First-principles data

Crystal  Symmetry  System  Functional  Remark  Result
Hf2WAl3  R-3m  -  DFT (PBEsol)  -  cell volume per atom 17 A^3/atom
Cs3AuCl2  I4/mmm  -  N12  -  lowest zone-center optical phonon frequency (negative if imaginary) -44.25 cm⁻¹
MnIr  Pmma  -  DFT (PBEsol)  not the ground state; doubtful; without LO-TO splitting  ω_max(Γ) 280 cm⁻¹
SnGe5Se5Te  P3m1  P = 1.5 GPa  r2SCAN meta-GGA  -  lowest zone-center optical phonon frequency (negative if imaginary) 33.60 cm⁻¹
Hf3TaN3  R3m  -  r2SCAN meta-GGA  -  lowest zone-center optical phonon frequency (negative if imaginary) 62.38 cm⁻¹
NaGaS2  P-3m1  -  PET-MAD-S 1.6 (machine-learned potential)  -  ΔEf -1.0 eV per atom
IrRhZnGa  F-43m  +3% biaxial strain in the (110) plane  r2SCAN meta-GGA  -  lowest zone-center optical phonon frequency (negative if imaginary) 141.8 cm⁻¹
MnNi2Al  Fm-3m  -  DFT-LDA  without LO-TO splitting  ω_max(Γ) 334 cm⁻¹
Ra2ZnF6  P-3m1  -  r2SCAN meta-GGA  -  lowest zone-center optical phonon frequency (negative if imaginary) 77.97 cm⁻¹; relative permittivity εr (electronic contribution, averaged over directions) 2.608; n_avg (long-wavelength limit, mean over directions) 1.615; double refraction (ne − no) -0.010
Ru3WO8  Immm  -  SG4  -  average DOS within approximately ±0.4 eV of the Fermi level 0.500 states/eV per atom
CaLuNi2As2  P-3m1  -  DFT (PBEsol)  -  K0 98 GPa
SrVF6  R-3m  -  r²SCANh  -  cell volume per atom 13 A^3/atom